## intermetallic AuBi2, (111)-cut slab, thickness of about 8 Å, with substitution of the outermost Bi by Ag
DFT-PBE results
mean NN distance: 2.920 Å
thickness t measured between outermost atomic centres: 4.321 Å
distance from a substituted site to the nearest host atom in the film: 2.921 Å

## indium gallium oxide (InGaO3) [R3c, #161], (11-20) surface plane, d_slab = 10.5 Å
DFT-PBEsol results
mean NN distance: 1.940 Å
extent of the slab's atomic coordinates along the surface normal: 9.701 Å
min. internuclear distance: 1.834 Å